{"formula": "orthorhombic AgCuLa3", "sg": "Cmcm, #63", "xc": "r2SCAN", "Cu-site Vzz [×10²¹ V/m²]": -0.90, "EFG asymmetry (Cu)": 0.05, "size of the Cu NMR quadrupolar coupling CQ [MHz]": 4.80, "frequency of the uppermost Cu NQR line [MHz]": 2.40, "Ag-site Vzz [×10²¹ V/m²]": -1.20, "EFG asymmetry (Ag)": 0.03}
{"formula": "Ti2CoP", "sg": "P21/m", "xc": "r2SCAN", "Co-site Vzz [×10²¹ V/m²]": -1.37, "EFG asymmetry (Co)": 0.11, "size of the Co NMR quadrupolar coupling CQ [MHz]": 13.9, "frequency of the uppermost Co NQR line [MHz]": 2.99, "P-site Vzz [×10²¹ V/m²]": 0.82, "EFG asymmetry (P)": 0.21}
{"formula": "monoclinic C10H10Br4Cl2CuN2", "sg": "C2/c, #15", "xc": "r2SCAN+rVV10", "N-site Vzz [×10²¹ V/m²]": 1.92, "EFG asymmetry (N)": 0.76, "size of the N NMR quadrupolar coupling CQ [MHz]": 0.947, "frequency of the uppermost N NQR line [MHz]": 0.890, "Cu-site Vzz [×10²¹ V/m²]": -15.3, "EFG asymmetry (Cu)": 0.01}
{"formula": "FrReF6", "sg": "R-3m", "xc": "r2SCAN", "Fr-site Vzz [×10²¹ V/m²]": 9.26, "EFG asymmetry (Fr)": 0.44, "Re-site Vzz [×10²¹ V/m²]": -30.4, "EFG asymmetry (Re)": 0.96, "size of the Re NMR quadrupolar coupling CQ [MHz]": 1425, "frequency of the uppermost Re NQR line [MHz]": 380}